bilayer of α-In2Se3-type Ga2Se3 (fourfold side down) on α-In2Se3-type Ga2Se3 (fourfold side up) in AcBbA AbBcA stacking, stacking order: bottom → top, anions: uppercase | HSE06-D3(BJ) on r2SCAN+rVV10 geometries (remark: not checked against measurements; sensitive to the layer spacing, which this method didn't relax) | ΔE_stack vs. AcBbA BcCaB 114.28 meV per unit cell
a bilayer of α-In2Se3-type Ga2S3 (fourfold side down) on α-In2Se3-type Ga2S3 (fourfold side up) with its upper layer shifted 1/6 of the cell's long diagonal from AcBbA AbBcA stacking, sites lettered from the bottom, anions in capitals, AcBbA BcCaB is at 1/3 | r2SCAN+rVV10 (remark: not checked against measurements) | ΔE_stack vs. AcBbA BcCaB 38.64 meV per unit cell | vdW gap d_vdW (atomic plane to atomic plane) 3.477 Å | change in electrostatic potential from the bottom vacuum to the top vacuum 0.2 mV
bilayer of α-In2Se3-type In2S3 (fourfold side down) on α-In2Se3-type In2S3 (fourfold side up) in AcBbA AbBcA stacking, stacking order: bottom → top, anions: uppercase | optB86b-vdW (remark: not checked against measurements; a layer's own planes slip at some shifts, so it may keep its form only by symmetry; sensitive to the choice of valence shells) | ΔE_stack vs. AcBbA BcCaB 92.43 meV per unit cell | vdW gap d_vdW (atomic plane to atomic plane) 3.685 Å